Calculated properties

- bare tungsten(110), reaction [C8H20NSi]* + HfCp(NMe2)3 → NMe2* + [C8H20NSi]Hf(C5H5)(NMe2)2* (HfCp(NMe2)3 = (cyclopentadienyl)tris(dimethylamido)hafnium) at a full inhibitor layer of butyl(dimethylamino)dimethylsilane (bound by SiMe2(nBu)(NMe2) → SiC8H20N* + ½ H2; 2.0 per nm²), less one molecule per cell,, at a gas pressure of 10 Pa, in a 1.48 nm² simulation cell: transition-state theory on rev-vdW-DF2//r2SCAN+rVV10 (remark: not checked against measurements; with estimated vibrations) log10 of the net rate per site in s⁻¹ at 150 °C, ignoring competing reactions -24.8, log10 of the net rate per site in s⁻¹ at 250 °C, ignoring competing reactions -21.4, log10 of the net rate per site in s⁻¹ at 350 °C, ignoring competing reactions -19.1
- H-passivated Si(110) with a single H bonded to every outermost Si atom, reaction PCl3 → PCl2* + Cl* (opening one of the surface's Si-Si bonds), at a gas pressure of 10 Pa, in a 1.25 nm² simulation cell: transition-state theory on rev-vdW-DF2//r2SCAN+rVV10 (remark: this method missed its lab check on sticking probabilities; the product can fall back, so it assumes a further step that takes 1 s; with estimated vibrations) log10 of the net rate per site in s⁻¹ at 150 °C, ignoring competing reactions -21.4, log10 of the net rate per site in s⁻¹ at 250 °C, ignoring competing reactions -17.3, log10 of the net rate per site in s⁻¹ at 350 °C, ignoring competing reactions -15.1, log10 of the net rate per site in s⁻¹ at 450 °C, ignoring competing reactions -14.7
- Cu2O(100) with 5.6 bridging OH per nm² (a model of copper's native oxide), reaction Hf(MeCp)2Me(OMe) → Hf(MeCp)2(OMe)* + Me* (Hf(MeCp)2Me(OMe) = methoxo(methyl)bis(methylcyclopentadienyl)hafnium), 1.43 nm² cell, gas at 10 Pa: transition-state theory on HSE06-D3(BJ)//r2SCAN+rVV10 (remark: r2SCAN+rVV10 missed its lab check on sticking probabilities; the product can fall back, so it assumes a further step that takes 1 s; with estimated vibrations) log10 of the net rate per site in s⁻¹ at 150 °C, ignoring competing reactions -2.4, log10 of the net rate per site in s⁻¹ at 250 °C, ignoring competing reactions -3.1, log10 of the net rate per site in s⁻¹ at 350 °C, ignoring competing reactions -5.2, log10 of the net rate per site in s⁻¹ at 450 °C, ignoring competing reactions -6.9
- clean (100)-oriented TiN surface, reaction Hf(OiPr)4 → C12H27HfO4* + H* (by C-H scission, on the surface's metal atoms; Hf(OiPr)4 = tetraisopropoxohafnium), at a gas pressure of 10 Pa, in a 1.78 nm² simulation cell: transition-state theory on rev-vdW-DF2//r2SCAN+rVV10 (remark: this method missed its lab check on sticking probabilities; assumes that the H is carried off) log10 of the net rate per site in s⁻¹ at 150 °C, ignoring competing reactions -7.5, log10 of the net rate per site in s⁻¹ at 250 °C, ignoring competing reactions -3.7, log10 of the net rate per site in s⁻¹ at 350 °C, ignoring competing reactions -1.1, log10 of the net rate per site in s⁻¹ at 450 °C, ignoring competing reactions 0.8
- amorphous Si3N4 with 4.3 NH2 and 4.3 NH per nm², reaction [C5H9O2]* + Hf(NMe2)4 → NMe2* + [C5H9O2]Hf(NMe2)3 (Hf(NMe2)4 = tetrakis(dimethylamido)hafnium) at a full inhibitor layer of pivalic acid (bound by tBuCOOH + NH2* → C5H9O2* + NH3; 3.4 per nm²), less one molecule per cell,, 1.16 nm² cell, gas at 10 Pa: transition-state theory on ωB97M-V//r2SCAN+rVV10 (remark: not checked against measurements; from a constrained structure, not a true saddle; its edge-sharing tetrahedra may be unusually reactive; one patch of a glass that a learned potential made; the final products' energy is unknown; the slab has a lower form; with estimated vibrations) log10 of the net rate per site in s⁻¹ at 150 °C, ignoring competing reactions -39.6, log10 of the net rate per site in s⁻¹ at 250 °C, ignoring competing reactions -33.3, log10 of the net rate per site in s⁻¹ at 350 °C, ignoring competing reactions -29.0
- amorphous HfO$_2$ slab terminated by 6.7 F per nm², reaction F* + RuO4 → RuO4F* (bound by one of its O in the place of that F), at a gas pressure of 10 Pa, in a 1.19 nm² simulation cell: transition-state theory on r2SCAN+rVV10 (remark: this method missed its lab check on sticking probabilities; one patch of a glass that a learned potential made; the product can fall back, so it assumes a further step that takes 1 s; the slab has a lower form) log10 of the net rate per site in s⁻¹ at 150 °C, ignoring competing reactions -17.4, log10 of the net rate per site in s⁻¹ at 250 °C, ignoring competing reactions -16.4, log10 of the net rate per site in s⁻¹ at 350 °C, ignoring competing reactions -15.8, log10 of the net rate per site in s⁻¹ at 450 °C, ignoring competing reactions -15.3
- amorphous MoO$_3$, OH coverage 4.1 nm⁻² (native MoOx model), reaction [C4H9O3P]H* + HfCl4 → [C4H9O3P]HfCl3* + HCl at a full inhibitor layer of butylphosphonic acid (bound by BuPO3H2 + OH* → PC4H10O3* + H2O; 3.4 per nm²), less one molecule per cell,, at a gas pressure of 10 Pa, in a 1.46 nm² simulation cell: transition-state theory on HSE06-D3(BJ)//r2SCAN+rVV10 (remark: not checked against measurements; a structure isn't fully relaxed; from a constrained structure, not a true saddle; one patch of a glass that a learned potential made; the reference layer relaxed to a lower form; with estimated vibrations) log10 of the net rate per site in s⁻¹ at 150 °C, ignoring competing reactions 4.2, log10 of the net rate per site in s⁻¹ at 250 °C, ignoring competing reactions 4.1, log10 of the net rate per site in s⁻¹ at 350 °C, ignoring competing reactions 4.1
- disordered RuO$_2$ on Ru(0001) with an OH density of 3.8 nm⁻² (ruthenium native-oxide model), reaction O-[C4H12NSi]* + MoCl5 → O-MoCl4* + [C4H12NSi]Cl* at a full inhibitor layer of bis(dimethylamino)dimethylsilane (bound by SiMe2(NMe2)2 + H* → SiC4H12N* + C2H7N; 1.9 per nm²), less one molecule per cell,, at a gas pressure of 10 Pa, in a 1.57 nm² simulation cell: transition-state theory on rev-vdW-DF2//r2SCAN+rVV10 (remark: not checked against measurements; a lower path may exist; from a constrained structure, not a true saddle; its electronic state is in doubt; one patch of a glass that a learned potential made; the final products' energy is unknown; with estimated vibrations) log10 of the net rate per site in s⁻¹ at 250 °C, ignoring competing reactions -36.1, log10 of the net rate per site in s⁻¹ at 400 °C, ignoring competing reactions -25.1, log10 of the net rate per site in s⁻¹ at 550 °C, ignoring competing reactions -18.2
- a-Al$_2$O$_3$ with an OH site density of 7.2 sites/nm², reaction O-H* + MoCl5 → O-MoCl4* + HCl at a full inhibitor layer of pyrrole (bound by pyrrole + OH* → C4H4N* + H2O; 2.7 per nm²), at a gas pressure of 10 Pa, in a 1.11 nm² simulation cell: transition-state theory on rev-vdW-DF2//r2SCAN+rVV10 (remark: not checked against measurements; from a constrained structure, not a true saddle; one patch of a glass that a learned potential made; the separated products may be too high; the slab has a lower form; the true top may be higher; with estimated vibrations) log10 of the net rate per site in s⁻¹ at 250 °C, ignoring competing reactions 4.1, log10 of the net rate per site in s⁻¹ at 400 °C, ignoring competing reactions 3.3, log10 of the net rate per site in s⁻¹ at 550 °C, ignoring competing reactions 2.4
- a-SiO$_2$ with an OH site density of 4.1 sites/nm², reaction [C6H4N3]* + Ru(EtCp)2 → EtCp* + [C6H4N3]Ru(EtCp) (Ru(EtCp)2 = bis(ethylcyclopentadienyl)ruthenium) at a full inhibitor layer of benzotriazole (bound by benzotriazole + OH* → C6H4N3* + H2O; 2.1 per nm²), at a gas pressure of 10 Pa, in a 1.45 nm² simulation cell: transition-state theory on rev-vdW-DF2//r2SCAN+rVV10 (remark: not checked against measurements; a higher saddle may lie on the way; from a constrained structure, not a true saddle; one patch of a glass that a learned potential made; the slab has a lower form; with estimated vibrations) log10 of the net rate per site in s⁻¹ at 150 °C, ignoring competing reactions -45.3, log10 of the net rate per site in s⁻¹ at 250 °C, ignoring competing reactions -37.3, log10 of the net rate per site in s⁻¹ at 350 °C, ignoring competing reactions -31.8
- bare molybdenum(110), reaction [C4H7O]* + MoCl5 → Cl* + [C4H7O]MoCl4* at a full inhibitor layer of butanal (bound by butanal → C4H7O* + ½ H2; 5.9 per nm²), less one molecule per cell,, at a gas pressure of 10 Pa, in a 1.54 nm² simulation cell: transition-state theory on rev-vdW-DF2//r2SCAN+rVV10 (remark: not checked against measurements; each molecule is taken to wait as the bound ion; from a constrained structure, not a true saddle; the adsorbed precursor is ionized, so this holds only at about one per cell; the product can fall back, so it assumes a further step that takes 1 s; the rate leaves out the wait in a deeper state, so may be far too fast; the top may be a constrained point on the way into the layer; with estimated vibrations) log10 of the net rate per site in s⁻¹ at 250 °C, ignoring competing reactions -1.8, log10 of the net rate per site in s⁻¹ at 400 °C, ignoring competing reactions -4.5, log10 of the net rate per site in s⁻¹ at 550 °C, ignoring competing reactions -6.3
- amorphous Ta2O5 with 4.7 OH per nm², reaction O-H* + HfCl4 → O-HfCl3* + HCl at a full inhibitor layer of acetylacetone (enol) (bound by Hacac + OH* → C5H7O2* + H2O; 3.1 per nm²), less one molecule per cell,, 1.27 nm² cell, gas at 10 Pa: transition-state theory on rev-vdW-DF2//r2SCAN+rVV10 (remark: not checked against measurements; from a constrained structure, not a true saddle; one patch of a glass that a learned potential made; the slab has a lower form; with estimated vibrations) log10 of the net rate per site in s⁻¹ at 150 °C, ignoring competing reactions 4.0, log10 of the net rate per site in s⁻¹ at 250 °C, ignoring competing reactions 4.1, log10 of the net rate per site in s⁻¹ at 350 °C, ignoring competing reactions 4.1